DFT results

1. CaN6Zr5(010) surface (C2/m), 9.7 Å film: r²SCAN (remark: doubtful) N(E) within ~0.2 eV of EF 0.330 states/eV per atom
2. CoNi3Pt2(010) surface (Cm), 5.3 Å film: r2SCAN+rVV10 N(E) within ~0.2 eV of EF 0.821 states/eV per atom, spin polarisation of the electronic states near the Fermi level -51.80 %, largest single-site spin moment (m_max) 2.231 Bohr magnetons